compound & symmetry & theory & D(E$_{F}$) [per eV per atom] \\
\hline
AgBiIn4Se8 & R3m & r2SCAN+rVV10 & 0.026 \\
orthorhombic Co1 Nb1 Ru2 & Amm2, #38 & r²SCAN & 1.12 \\
tetragonal Ga1 Mg5 Sn4 & P4/mmm, #123 & r²SCAN & 0.39 \\
In2Ta2NbS6 & R32 & r²SCAN & 0.25 \\
triclinic O9 Pu3 Rb1 & P$\bar{1}$, #2 & r2SCAN+U & 0.064 \\
rhombohedral Al2 Ga1 Pd4 Y1 & R$\bar{3}$m, #166 & r²SCAN & 0.32 \\
tetragonal Mg4 Pd5 Y1 & P4/mmm, #123 & r²SCAN & 0.41 \\
rhombohedral C1 Te1 Y2 & R3m, #160 & r²SCAN & 0.039 \\
hexagonal Al3 Fe1 Ti2 & P6$_{3}$/mmc, #194 & r²SCAN & 0.70 \\
NdRuAsO & P4/nmm & r²SCAN & 0.22 \\
HfRuPtZn & F-43m & r²SCAN & 0.083 \\
rhombohedral N1 Sc2 Y1 & R$\bar{3}$m, #166 & r²SCAN & 0.79 \\
hexagonal Al3 Hf3 Ni2 Rh1 & P$\bar{6}$2m, #189 & r²SCAN & 0.49 \\
hexagonal Au1 Ba1 Zn1 & P6$_{3}$/mmc, #194 & r²SCAN & 0.71 \\
triclinic Pt2 Rh5 Ru2 & P$\bar{1}$, #2 & r²SCAN & 1.12 \\
cubic B1 Ir6 Mn2 & Fm$\bar{3}$m, #225 & r²SCAN & 0.68 \\
DyMn2 & Fd-3m & r²SCAN & 0.68 \\
monoclinic As1 P5 Sc6 & C2/m, #12 & r²SCAN & 0.11 \\
hexagonal Al3 Ca3 Pt1 Si2 & P$\bar{6}$2m, #189 & r²SCAN & 0.34 \\
hexagonal In1 Y1 Zn1 & P$\bar{6}$m2, #187 & r²SCAN & 0.54 \\
SrIn2Ga & P4/nmm & r²SCAN & 0.38 \\
monoclinic Fe1 Mo2 Ti8 & C2/m, #12 & r²SCAN & 0.92 \\
triclinic Ag9 Au2 Cu1 & P$\bar{1}$, #2 & r²SCAN & 0.26 \\
orthorhombic Au1 Ge1 Sc1 & Pnma, #62 & r²SCAN & 0.12 \\